Q: What does SCAN give for dihafnium silicide (I4/mcm) (+2.4% isotropic strain within the (001) plane) (remark: doubtful)?
A: The DOS within ~0.2 eV of E_F is 0.336 states/eV per atom.